Crystal, Symmetry, System, Method, Remark, Result
clean InP(110), -, "reaction H2S → SH* + H* (dissociative adsorption), 1.47 nm² cell", transition-state theory on rev-vdW-DF2//r²SCAN+rVV10, r2SCAN+rVV10 missed its lab check on barriers, "log10 r (r in s⁻¹ per free site), from the gas phase at 1 Torr and 100 °C 1.9; log10 r (r in s⁻¹ per free site), from the gas phase at 1 Torr and 200 °C 1.9; log10 r (r in s⁻¹ per free site), from the gas phase at 1 Torr and 300 °C 2.0; log10 r (r in s⁻¹ per free site), from the gas phase at 1 Torr and 400 °C 2.1; lg(k/s⁻¹), adsorbed state → TS, at 100 °C 2.5; lg(k/s⁻¹), adsorbed state → TS, at 200 °C 4.7"
the reaction MoBr3* → MoBr2* + Br* on Si-terminated Mo3Si(110) precovered with 17.7 Si per nm², -, 1.35 nm² cell, optB88-vdW//rev-vdW-DF2, the same calculation in rev-vdW-DF2 missed its lab check on clean surfaces' barriers; the surface itself rearranges; the search may have missed a lower arrangement of the layer, "E_a of the reverse step, with the products adsorbed apart as the reference 0.31 eV; difference in gas-referenced transition-state energy between the covered and clean surfaces (covered − clean) 0.16 eV"
HZO (HfZrO4), Pc, "complex of hafnium-site tungsten and a vacant oxygen site (W_Hf–Va_O), polar orthorhombic phase, Hf and Zr in alternate (001) planes, charge -1, spin 1/2, on the O site with 1 Hf and 2 Zr at a mean 2.11 Å, about C1 symmetry, nucleus: Hf with 7 O at 2.04 to 2.25 Å, 3.43 Å from the atom with the most spin", PBEsol on HSE06 geometries, hardly checked against measurements for such a metal; this charge is never the stable one; the ground state is unsure; the isotropic part lacks core polarization, ¹⁷⁷Hf Fermi contact hyperfine interaction 18.1 MHz; ¹⁷⁷Hf anisotropic hyperfine parameter b (A∥ = a + 2b) 0.41 MHz
hydroxylated (001) face of monoclinic-phase HfO2 bearing 7.6 bridging OH groups per square nanometer, -, "C atom (bonded to H and 2 O) of intact adsorbed HCOOH, coverage 0.95 per nm²", r²SCAN ΔSCF on r²SCAN+rVV10 geometries, "not checked against measurements; at best metastable, as a reacted form is lower", initial-state C 1s binding-energy shift referenced to C with one H and 2 O neighbors in gas-phase HCOOH 0.88 eV
"NH2/NH-terminated β-Si3N4(0001) (6.0 NH2/nm², 6.0 NH/nm²)", -, "etch step (*N)2SnF2 + HF(g) → (*N)SnF3···*NH (HF adding across the Sn-N back bond; once the site has reacted with 1 HF; Sn in place of the reacting Si atom; the site also has a dative bond to *NH2), 1.50 nm² cell", HSE06-D3(BJ)//r²SCAN+rVV10, not checked against measurements, energy change on adsorption of the intact reactant (negative if bound) -0.75 eV; energy change on forming the product from the separated reactants -0.71 eV
"aqueous oxidation of the Si(OH)-Si back bond at a corner site of an H-capped Si10 cluster modelling silicon (111), by H2O2 with NH3", -, "3 further explicit waters, etchant at 1 mol/L, its parts already together, multistep oxidation", LC-ωPBE-D3(BJ)/SMD//B3LYP-D4, "this method missed its lab check; no saddle was found, so a constrained structure stands in for it; in ωB97M-V/SMD it lies below a neighboring minimum, so is no barrier from that side", "ΔG(TS2, Si–Si cleavage) vs. separated reactants at 25 °C 71.3 kJ mol⁻¹"
non-crystalline In–Ga–Zn oxide with [In]:[Ga]:[Zn] = 3:2:1, -, "O atom (bonded to 3 In and 1 Ga; 2.91 Å from the defect) at an O vacancy (charge +2; the missing O was bonded to 3 In and 1 Ga; nearest metals In at 2.3 Å, In at 2.4 Å, Ga at 2.4 Å, In at 2.5 Å and Ga at 3.7 Å)", DFT (r2SCAN), "such values missed their lab check; a learned potential made the glass; the sign means little, as η is near 1", oxygen-17 quadrupolar coupling C_Q 1.22 MHz; η (EFG) 0.92
gaseous Sn(SiCl3)Cl3, -, name: trichloro(trichlorosilyl)tin, binary-encounter-Bethe (BEB) theory on G0W0 levels//ωB97X-D3(BJ), this method missed its lab check, maximum total EI cross section 25.8 Å²
monoclinic zirconium oxide, -, "complex of zirconium-site scandium and zirconium-site titanium (Sc_Zr–Ti_Zr), charge -1, atom: Sc with 7 O at 2.06 to 2.31 Å, part of the defect", r²SCAN ΔSCF, "such values missed their lab check, which had only other elements", "ΔE_B(Sc 2p) relative to Sc_Zr (q = -1) 0.13 eV; initial-state term of ΔE_B(Sc 2p) (reference: Sc on the Zr site, defect charge -1) 0.17 eV; final-state component of the Sc 2p CLS (vs. Sc_Zr with q = -1) -0.04 eV"
"germanium (100) surface (2×1) whose dimers each carry one hydrogen atom and one OH group, with all the groups on the same side of the row", -, "Cl atom (bonded to Ge of the surface; accepting an H bond from O) of reacted Cl2 (split into Cl (on Ge) and Cl (with no bond to the surface)), coverage 0.78 per nm²", PBEsol ΔSCF on r²SCAN+rVV10 geometries, other products may be lower, "Cl 2p3/2 core-level binding energy (CLBE, from the surface's pre-adsorption vacuum level, aligned to one measured peak) 203.36 eV"
monoclinic P21/c HfO2 with 3.12% anion-site C doping and 3.12% of O sites vacant for charge compensation, -, "stress-free, Hf32C2O60 cell", DFT (PBEsol), not checked against measurements, energy relative to the polar orthorhombic Pca2_1 phase -78.7 meV per formula unit
gaseous Cr(C6H6)(CO)2⁻, -, anion of: (benzene)dicarbonylchromium, ωB97M-V//ωB97X-D3(BJ), -, 2S+1 (ground state) 2